Simulation summary

KMgTeCl in P2₁/c, #14 / DD-r2SCANH with spin-orbit coupling / calculated band gap 4.63 eV
Y₃N₂F₃ in R-3m, #166 / HSE06 / calculated band gap 3.07 eV
RbTlAt₄ in I4mm, #107 / HSE06 / calculated band gap 1.78 eV
SiO₂ in P2₁2₁2₁, #19 / r2SCAN / calculated band gap 6.34 eV; vs experimental value: SiO2 (amorphous, fused silica): band gap 9.0 eV (298 K)
Nb₃Rh₄Sb₄ in P-43m, #215 / r2SCAN / calculated band gap 0.00 eV
BiGaO₃ in Cmc2₁, #36 / DD-RSH-CAM with spin-orbit coupling / calculated band gap 4.43 eV
LiSnSi₃P₄ in C2/m, #12 / r2SCAN+rVV10 / calculated band gap 0.74 eV
CaP2O6N2H6 in P-3 / HSE06 / calculated band gap 7.40 eV
KW₆Te₈ in R-3, #148 / r2SCAN / calculated band gap 0.00 eV
Al₆O in P3m1, #156 / r2SCAN+rVV10 / calculated band gap 0.00 eV
Cu₂AsPS₄ in Pmn2₁, #31 / HSE06 / calculated band gap 0.96 eV
AgAsS in Pnma, #62 / HSE06 / calculated band gap 0.60 eV